Calculated properties

transition-state theory on ωB97M-V//r2SCAN+rVV10 gives the reaction Si2H6(g) + H* → SiH3* + SiH4(g) (exchange with a surface group; the molecule's Si atom gives one of its own H atoms to the leaving group, and takes the surface's) at a surface Si atom at a step's edge on H-covered Si(001)-2×1 with unrebonded SB steps (4.73 nm² cell) (remark: not checked against measurements) a log10 of the rate constant of crossing the barrier in s⁻¹ (from the adsorbed state, 800 °C) of 4.0 and a log10 of the rate constant of crossing the barrier in s⁻¹ (from the adsorbed state, 1000 °C) of 5.3. transition-state theory on HSE06-D3(BJ)//r2SCAN+rVV10 gives the reaction O-MoCl4* + BEt3 → O-MoEtCl3* + BEt2Cl (ligand swap with a co-reactant; following O-H* + MoCl5 → O-MoCl4* + HCl; the grafted Mo is bonded to one O of the surface) on low-cristobalite SiO2(101) with 4.9 single silanol groups per square nanometre (1.63 nm² slab cell) (remark: not checked against measurements) a log10 of the rate constant of crossing the barrier in s⁻¹ (from the adsorbed state, 100 °C) of -0.2, a log10 of the rate constant of crossing the barrier in s⁻¹ (from the adsorbed state, 200 °C) of 2.1, a log10 of the rate constant of crossing the barrier in s⁻¹ (from the adsorbed state, 300 °C) of 3.5 and a log10 of the rate constant of crossing the barrier in s⁻¹ (from the adsorbed state, 400 °C) of 4.6.